Calculated properties

amorphous SiO2 with 4.1 OH per nm², reaction O-[C5H13O2Si]* + MoCl5 → O-MoCl4* + [C5H13O2Si]Cl at a full inhibitor layer of trimethoxy(propyl)silane (bound by Si(nPr)(OMe)3 + H* → SiC5H13O2* + CH4O; 2.8 per nm²), 1.45 nm² cell, gas at 10 Pa; transition-state theory on r2SCAN+rVV10 (remark: not checked against measurements; an unconfirmed saddle; one patch of a glass that a learned potential made; the slab has a lower form; with estimated vibrations); Arrhenius activation energy Ea with the adsorbed state as initial state, T = 400 °C: 2.28 eV; log10 of the prefactor of the reaction from the adsorbed state in s⁻¹ at 400 °C: 12.2; log10(k/s⁻¹) from the adsorbed state at 400 °C: -4.9; log10 of the reaction probability per impingement at T = 400 °C: -18.5
clean Ru(0001), reaction nPrCOOH → C4H7O2* + H* (by O-H scission; nPrCOOH = butanoic acid), in-plane cell area 1.01 nm², pressure of the gas 10 Pa; transition-state theory on r2SCAN+rVV10 (remark: this method missed its lab check on sticking probabilities; with estimated vibrations); Arrhenius activation energy Ea with the adsorbed state as initial state, T = 250 °C: 0.20 eV; log10 of the prefactor of the reaction from the adsorbed state in s⁻¹ at 250 °C: 13.0; log10(k/s⁻¹) from the adsorbed state at 250 °C: 11.1; log10(k_rev/s⁻¹) at 250 °C: -0.2; log10 of the reaction probability per impingement at T = 250 °C: 0.0
amorphous Si3N4 with 4.3 NH2 and 4.3 NH per nm², reaction Ru(PhEt)(Et-chd) → Ru(PhEt)* + Et-chd (Ru(PhEt)(Et-chd) = (1-ethyl-1,4-cyclohexadiene)(ethylbenzene)ruthenium), 1.16 nm² cell, gas at 10 Pa; transition-state theory on optB88-vdW//r2SCAN+rVV10 (remark: r2SCAN+rVV10 missed its lab check on sticking probabilities; a lower path may exist; an approximate top, which may be no true saddle; crowded by its periodic images; its edge-sharing tetrahedra may be unusually reactive; one patch of a glass that a learned potential made; the slab has a lower form); Arrhenius activation energy Ea with the adsorbed state as initial state, T = 250 °C: 2.12 eV; log10(k/s⁻¹) from the adsorbed state at 250 °C: -5.3
clean W(110), reaction butanal → C4H7O* + H* (by C-H scission), in-plane cell area 1.13 nm², pressure of the gas 10 Pa; transition-state theory on r2SCAN+rVV10 (remark: this method missed its lab check on sticking probabilities); Arrhenius activation energy Ea with the adsorbed state as initial state, T = 250 °C: 0.25 eV; log10 of the prefactor of the reaction from the adsorbed state in s⁻¹ at 250 °C: 13.2; log10(k/s⁻¹) from the adsorbed state at 250 °C: 10.8; log10(k_rev/s⁻¹) at 250 °C: 6.6; log10 of the reaction probability per impingement at T = 250 °C: 0.0
clean (100) surface of TiN, reaction MoO2Cl2 → MoO2Cl2* (between the inhibitors) at a full inhibitor layer of 1-hexyne (bound by BuCCH → C6H9* + ½ H2; 5.6 per nm²), less one molecule per cell,, in-plane cell area 1.78 nm², pressure of the gas 10 Pa; transition-state theory on rev-vdW-DF2//r2SCAN+rVV10 (remark: not checked against measurements; from a constrained structure, not a true saddle; the top may be a constrained point on the way into the layer; with estimated vibrations); Arrhenius activation energy Ea with the adsorbed state as initial state, T = 400 °C: 0.44 eV; log10(k/s⁻¹) from the adsorbed state at 400 °C: 8.9; log10(k_rev/s⁻¹) at 400 °C: -14.6; log10 of the reaction probability per impingement at T = 400 °C: -4.5